Simulation summary

An As-on-Al substitution (AsAl) in wurtzite aluminum nitride (P6₃mc) (net spin 1 μB at charge +1 and 0 μB at charge 0) was studied in DD-r2SCAN (remark: one charge is never the lowest (negative U)), where its ε(0/+) − E_v equals 3.46 eV and its E_c − ε(0/+) equals 3.19 eV.